Calculations on wurtzite BeO (stress-free) with r²SCAN+rVV10 (remark: the same calculation in HSE06 missed its lab check) yield a computed energy band gap of 8.55 eV.
Calculations on gaseous In(SH)2 (name: bis(sulfanyl)indium) with binary-encounter-Bethe (BEB) theory on Hartree-Fock orbitals with an ωB97M-V threshold (remark: not checked against measurements) yield a Maxwell-averaged electron ionisation rate coefficient ⟨σv⟩ at Te = 2 eV of 6.6e-16 m³/s, a Maxwell-averaged electron ionisation rate coefficient ⟨σv⟩ at Te = 3 eV of 4.4e-15 m³/s, a Maxwell-averaged electron ionisation rate coefficient ⟨σv⟩ at Te = 5 eV of 2.4e-14 m³/s and a Maxwell-averaged electron ionisation rate coefficient ⟨σv⟩ at Te = 10 eV of 1e-13 m³/s.
With r²SCAN ΔSCF on HSE06 geometries, we obtain for an O atom (bonded to 1 Ga at 1.97 Å and 2 Hf at 2.05 to 2.08 Å; 0.6 Å into the amorphous HfO2 from the interface) in a stack of HfO2 on GaAs(110) (remark: atoms' shifts narrowly missed their lab check; one small model of the interface) an O 1s core-level shift with respect to the mean binding energy in the a-HfO₂ interior of -0.15 eV.
With RPBE//r²SCAN+rVV10, we obtain for a full inhibitor layer of hexafluoroacetylacetone (enol) (bound by Hhfac → C5HO2F6* + ½ H2) on clean (110) surface of tungsten (1.48 nm² supercell, coverage of 2.0 molecules/nm²) (remark: r2SCAN+rVV10 missed its lab check on layers' densities and losses) a mean reaction energy per molecule of -1.43 eV and a reaction energy of putting back the most weakly held molecule of -1.11 eV.
With PBE0-D3(BJ)//ωB97X-D3(BJ), we obtain for F atom elimination from YFCl₂ upon gas-phase electron capture to leave the YCl₂⁻ anion (remark: not checked against measurements) a thermochemical onset at 0 K of 5.27 eV.
Calculations on the initial uptake of MoCl5 after the inhibitor aniline (100 Pa; a full layer wherever it stays) on bare NiSi(010), in the setting Pnma, whose b is the shortest axis versus amorphous SiO2 with 4.1 OH per nm² (precursor pressure at the surface 10 Pa) with transition-state theory on r²SCAN+rVV10 (no better than guessing on published processes) (remark: this method missed its lab check on sticking probabilities; first steps on ideal surfaces, not a film's selectivity; one patch of a glass that a learned potential made; the limits are for a further step that takes 1 s or no time; the slab has a lower form; this approach missed its lab check on selectivity; uptake on NiSi(010) is rough; uptake on SiO2 may be too low) yield a lower bound on log10 of the NiSi(010):SiO₂ uptake-rate ratio at 550 °C of 0.2 and an upper limit of the base-10 logarithm of the uptake rate on NiSi(010) relative to SiO₂ at 550 °C of 2.2.
With r²SCAN ΔSCF on r²SCAN+rVV10 geometries, we obtain for an O atom (in a molecule with no bond to the surface; bonded to H and C; donating an H bond to O) of intact adsorbed HCOOH on OH-terminated amorphous SiO₂ (4.1 OH nm⁻²) (θ = 0.69 nm⁻²) (remark: not checked against measurements; one small patch, and a learned potential made the glass; the surface is metastable, as it has a lower form) a BE(O 1s) − BE(O 1s of O bonded to H and C in gaseous HCOOH) of -0.69 eV, an initial-state part of the O 1s shift (relative to O bonded to H and C in gaseous HCOOH) of 0.46 eV and a final-state (screening) part of the O 1s shift (relative to O bonded to H and C in gaseous HCOOH) of -1.15 eV.
With r²SCAN+rVV10, we obtain for an antiparallel bilayer of PtSe2 on HfS2 with its upper layer shifted 5/12 of the cell's long diagonal from AbC CbA stacking (sites lettered from the bottom, anions in capitals, strained to a common lattice, AbC AcB is at 1/3) (remark: not checked against measurements) a total energy relative to the AbC AcB stacking of 10.02 meV per unit cell, an interlayer gap Δz between the interfacial atomic planes of 3.167 Å and an electrostatic potential difference (vacuum above minus vacuum below) of -15.8 mV.